r²SCAN gives an O atom (bonded to 2 Ga and 1 Zn; to 2 Ga without the defect; 3.09 Å from the defect) at an O vacancy holding one H (charge -1; as H on metal; the missing O was bonded to 3 Ga; nearest metals Ga at 1.5 Å, Ga at 2.0 Å, Zn at 2.7 Å, Ga at 2.8 Å and Zn at 3.4 Å) in amorphous Ga-Zn oxide (Ga:Zn = 2:1) (remark: such values missed their lab check; a learned potential made the glass; metals trap two of the electrons) a ¹⁷O NMR quadrupolar coupling parameter C_Q of -4.03 MHz and a quadrupole asymmetry parameter η of 0.73.